First-principles data

r²SCAN+rVV10 predicts that F-43m CuBr(110) on P-4m2 Si3Ge(112) [diamond structure (110)] (remark: not checked against measurements) has a valence offset (film less substrate) of -0.04 eV and a conduction offset (film less substrate) of 0.38 eV.
r²SCAN+rVV10 with HSE06 band edges gives F-43m ZnSe(100) on Fm-3m SrSe(100) a valence offset (film less substrate) of -1.97 eV and a conduction offset (film less substrate) of -2.57 eV.